DFT results

crystal & space group & system & method & remark & result \\
\hline
Hf$_{2}$ZrTaSe$_{8}$ & P2/m, monoclinic & +0.5% uniaxial strain along [010] & r²SCAN & doubtful & density of states within about 0.4 eV of the Fermi level 0.243 states/eV per atom \\
HfZrVN$_{3}$ & P$\bar{3}$m1, trigonal & P-3m1 order with 33% unlike pairs & MS2 & doubtful: it includes the strain energy of another functional's geometry & energy relative to the P3m1 order 0.324 meV/atom \\
ordered Ga$_{1.5}$Al$_{0.5}$NAs & P3m1, trigonal & on the lattice of Ga3AlN2P2 & PBE & - & theoretical band gap 0.00 eV \\
PbSi5N8 & R-3m & - & HSE06@PBE & - & theoretical band gap 2.15 eV \\